Calculated properties

GdNbO4 (I41/a) (+2.4% biaxial strain in the (001) plane, other dimensions held) was studied in r²SCAN, where its magnetization M equals 1.2 Bohr magnetons per atom.

Within HSE, Mg5Ag3 (Cmmm, orthorhombic) (remark: doubtful: it includes the strain energy of another functional's geometry) is found to have a ΔE_f of -0.2 eV atom⁻¹.

stannite Cu2CdGeTe4 (+1% uniaxial strain along [001]) was studied in PET-OMat-S (machine-learned potential), where its E(ε) − E(0) equals 0.298 meV/atom and its σ_uniaxial (tensile > 0) equals 0.319 GPa.

TiCo2Si6 (P-3m1, trigonal) (-2% biaxial strain in the (11-20) plane) was studied in GGA-PBEsol, where its cell volume per atom equals 14 Å³/atom.

C20H16Br2 (P-1, triclinic) (+1.6% biaxial strain in the (001) plane) was studied in rVV10, where its directionally averaged hole effective mass (harmonic mean) equals 3.923 m_0, its E(ε) − E(0) equals 0.316 meV/atom and its average in-plane stress (σ_xx + σ_yy)/2 (tensile > 0) equals 0.317 GPa.

Sc4CoPd2Zn (R-3m, rhombohedral) was studied in PET-OMat-S (machine-learned potential), where its polycrystalline shear modulus in the Voigt-Reuss-Hill approximation equals 37.23 GPa, its modulus of elasticity (Hill average) equals 99.19 GPa, its single-crystal elastic constant C11 equals 151.3 GPa, its single-crystal elastic constant C12 equals 78.04 GPa, its single-crystal elastic constant C13 equals 67.24 GPa and its single-crystal elastic constant C33 equals 158.5 GPa.

Within r2SCAN+rVV10, GeBrF3 (Cmc21, orthorhombic) (at 3 GPa) is found to have a conduction-band effective mass of 0.50 m_0.

Pb3Sn2CdS6 (C2/m, monoclinic) was studied in GGA-PBEsol, where its crystallographic density D_x equals 6.701 g/cm³, its average nearest-neighbor distance equals 2.808 Å, its lattice constant a equals 17.77 Å, its lattice parameter b equals 4.089 Å, its c-axis lattice parameter equals 8.178 Å and its angle β between the conventional lattice vectors a and c equals 103.9 deg.

Ga2STe2 (R-3m, rhombohedral) was studied in rev-vdW-DF2, where its density of states within about 0.2 eV of the Fermi energy equals 0.411 states/eV per atom.

Within revTPSS, CdHg4Se5 (I-4, tetragonal) is found to have a calculated band gap of 0.0 eV.

HfV8Mo2W (P3m1, trigonal) (at 10 GPa) was studied in GGA-PBEsol, where its density of states within about 0.4 eV of the Fermi energy equals 0.759 states/eV per atom.

Within rVV10, LiVBr4 (P2/m) (spins up-up-down) is found to have a magnetization M of 0.1 Bohr magnetons per atom.

Within GGA-PBEsol, La6Cu2ZnAg3 (I4mm, tetragonal) is found to have a ΔE_f of -0.2 eV atom⁻¹.

CaMnRuSi2 (I-4m2, tetragonal) (spins parallel) was studied in r²SCAN, where its cell volume per atom equals 17 Å³/atom.

Zr5BSn3 (P63/mcm, hexagonal) was studied in rMS-RPBEl (remark: doubtful: it includes the strain energy of another functional's geometry), where its ΔE_f equals -0.8 eV atom⁻¹.

ScPt6Ag (P4/mmm, tetragonal) (-0.8% biaxial strain in the (001) plane) was studied in r2SCAN+SOC, where its density of states within about 0.2 eV of the Fermi energy equals 0.914 states/eV per atom, its E(ε) − E(0) equals 1.722 meV/atom and its average in-plane stress (σ_xx + σ_yy)/2 (tensile > 0) equals -2.247 GPa.

An atomically thin sheet of Ga2SeS was studied in r²SCAN (remark: doubtful), where its electron affinity χ equals 3.5 eV.

GdPt3Ge (P4mm, tetragonal) was studied in HSE, where its density of states within about 0.2 eV of the Fermi energy equals 0.332 states/eV per atom, its spin polarisation of the electronic states near the Fermi level equals -0.40 %, its polycrystalline shear modulus in the Voigt-Reuss-Hill approximation equals 58.24 GPa, its modulus of elasticity (Hill average) equals 152.7 GPa, its single-crystal elastic constant C11 equals 214.2 GPa and its single-crystal elastic constant C12 equals 100.9 GPa.

Within HSE06+D3, C14H12N2O4 (P-1, triclinic) (-0.8% biaxial strain in the (001) plane) (remark: doubtful: the cell may not be fully relaxed) is found to have a conduction-band effective mass of 2.86 m_0.

Within LAK, NiIn4 (I4/mmm, tetragonal) is found to have a density of states within about 0.2 eV of the Fermi energy of 0.409 states/eV per atom.

Within HSE, AuGe4 (Ccce, orthorhombic) is found to have a cell volume per atom of 19 Å³/atom.

Within GGA-PBEsol, L21 MnCo2Al is found to have a density of states within about 0.2 eV of the Fermi energy of 0.519 states/eV per atom, an avg. Fermi velocity v_F of 1.527 10⁵ m/s, a spin polarisation of the electronic states near the Fermi level of 84.57 %, a largest single-site spin moment (m_max) of 2.604 μB, a magneto-crystalline anisotropy energy per atom (positive values indicate an easy axis) of 0.000 meV/atom and an E_MCA/V (easy axis positive) of 0.000 MJ/m³.

CH4N2Se (Pmc21) (+5.4% shear strain between [100] and [001]) was studied in EV93, where its directionally averaged hole effective mass (harmonic mean) equals 1.335 m_0.

Within HSE, Mn2FePb3 (Cmmm) (on the lattice of Mn2FeSn3) is found to have a density of states within about 0.2 eV of the Fermi energy of 0.286 states/eV per atom, a spin polarisation of the electronic states near the Fermi level of 6.90 % and a largest single-site spin moment (m_max) of 4.108 μB.